Simulation summary

We ran r2SCAN+rVV10 on the 119Sn Mössbauer spectrum of S1 Se1 Sn1 Sr1 in Pmm2 and found that its isomer shift against CaSnO3 or SnO2 (Sn) is 3.59 mm/s, its quadrupole splitting (Sn) is 0.15 mm/s, its field gradient Vzz (Sn) is -1.79 ×10²¹ V/m² and its field gradient's asymmetry (Sn) is 0.00.
We ran r2SCAN+rVV10 on the 119Sn Mössbauer spectrum of Cs3 I9 Sn2 in P-3m1 and found that its isomer shift against CaSnO3 or SnO2 (Sn) is 2.53 mm/s, its quadrupole splitting (Sn) is 0.16 mm/s, its field gradient Vzz (Sn) is -1.92 ×10²¹ V/m² and its field gradient's asymmetry (Sn) is 0.00.
We ran DFT-r2SCAN on the 119Sn Mössbauer spectrum of Ta2Fe3Sn in P63/mmc and found that its isomer shift against CaSnO3 or SnO2 (Sn) is 1.33 mm/s, its quadrupole splitting (Sn) is 0.34 mm/s, its field gradient Vzz (Sn) is -4.05 ×10²¹ V/m² and its field gradient's asymmetry (Sn) is 0.00.
We ran r2SCAN+rVV10 on the 119Sn Mössbauer spectrum of AgBi2SnSe5 in Cmc21 and found that its isomer shift against CaSnO3 or SnO2 (Sn) is 2.61 mm/s, its quadrupole splitting (Sn) is -0.02 mm/s, its field gradient Vzz (Sn) is 0.25 ×10²¹ V/m² and its field gradient's asymmetry (Sn) is 0.65.
When the 119Sn Mössbauer spectrum of Rh3InSnS2 in R-3m is calculated with DFT-r2SCAN, the isomer shift against CaSnO3 or SnO2 (Sn) is 2.03 mm/s, the quadrupole splitting (Sn) is 2.48 mm/s, the field gradient Vzz (Sn) is -29.9 ×10²¹ V/m² and the field gradient's asymmetry (Sn) is 0.00.
When the 119Sn Mössbauer spectrum of Bi6 Sn2 Sr5 in Pbam is calculated with r2SCAN+rVV10, the isomer shift against CaSnO3 or SnO2 (Sn) is 2.09 mm/s, the quadrupole splitting (Sn) is 0.18 mm/s, the field gradient Vzz (Sn) is -2.16 ×10²¹ V/m² and the field gradient's asymmetry (Sn) is 0.10.
When the 119Sn Mössbauer spectrum of Ir2 La2 Sn1 in Immm is calculated with DFT-r2SCAN, the isomer shift against CaSnO3 or SnO2 (Sn) is 1.64 mm/s, the quadrupole splitting (Sn) is -0.48 mm/s, the field gradient Vzz (Sn) is 5.73 ×10²¹ V/m² and the field gradient's asymmetry (Sn) is 0.11.
We ran r2SCAN+rVV10 on the 119Sn Mössbauer spectrum of Fr2 S4 Sn1 in C2/m and found that its isomer shift against CaSnO3 or SnO2 (Sn) is 1.40 mm/s, its quadrupole splitting (Sn) is 1.45 mm/s, its field gradient Vzz (Sn) is -17.2 ×10²¹ V/m² and its field gradient's asymmetry (Sn) is 0.34.
We ran DFT-r2SCAN on the 119Sn Mössbauer spectrum of Cu14 Ni1 Sn1 in Amm2 and found that its isomer shift against CaSnO3 or SnO2 (Sn) is 1.47 mm/s, its quadrupole splitting (Sn) is 0.64 mm/s, its field gradient Vzz (Sn) is -7.14 ×10²¹ V/m² and its field gradient's asymmetry (Sn) is 0.74.
When the 119Sn Mössbauer spectrum of Se6 Sn2 Ta1 in C2/m is calculated with r2SCAN+rVV10, the isomer shift against CaSnO3 or SnO2 (Sn) is 1.79 mm/s, the quadrupole splitting (Sn) is -0.31 mm/s, the field gradient Vzz (Sn) is 3.72 ×10²¹ V/m² and the field gradient's asymmetry (Sn) is 0.14.
We ran DFT-r2SCAN on the 119Sn Mössbauer spectrum of Ni5 Sb1 Sn1 in P4/mmm and found that its isomer shift against CaSnO3 or SnO2 (Sn) is 1.29 mm/s, its quadrupole splitting (Sn) is 0.31 mm/s, its field gradient Vzz (Sn) is -3.70 ×10²¹ V/m² and its field gradient's asymmetry (Sn) is 0.00.
When the 119Sn Mössbauer spectrum of Pd6 Pt5 Sn1 in Cmmm is calculated with DFT-r2SCAN, the isomer shift against CaSnO3 or SnO2 (Sn) is 1.27 mm/s and the quadrupole splitting (Sn) is -0.03 mm/s.
When the 119Sn Mössbauer spectrum of Ca1 F11 Sn2 in Ibam is calculated with DFT-r2SCAN, the isomer shift against CaSnO3 or SnO2 (Sn) is -0.29 mm/s, the quadrupole splitting (Sn) is -1.57 mm/s, the field gradient Vzz (Sn) is 18.8 ×10²¹ V/m² and the field gradient's asymmetry (Sn) is 0.16.
We ran DFT-r2SCAN on the 119Sn Mössbauer spectrum of Al2 Si1 Sn1 Y2 in Amm2 and found that its isomer shift against CaSnO3 or SnO2 (Sn) is 1.86 mm/s, its quadrupole splitting (Sn) is 0.92 mm/s, its field gradient Vzz (Sn) is 9.68 ×10²¹ V/m² and its field gradient's asymmetry (Sn) is 0.98.
We ran DFT-r2SCAN on the 119Sn Mössbauer spectrum of In3 Mg3 Sn2 in Pmmm and found that its isomer shift against CaSnO3 or SnO2 (Sn) is 2.47 mm/s, its quadrupole splitting (Sn) is -0.93 mm/s, its field gradient Vzz (Sn) is 9.93 ×10²¹ V/m² and its field gradient's asymmetry (Sn) is 0.91.
When the 119Sn Mössbauer spectrum of Cr1 La1 O6 Sn1 in P-31c is calculated with DFT-r2SCAN, the isomer shift against CaSnO3 or SnO2 (Sn) is 0.19 mm/s, the quadrupole splitting (Sn) is -0.31 mm/s, the field gradient Vzz (Sn) is 3.80 ×10²¹ V/m² and the field gradient's asymmetry (Sn) is 0.00.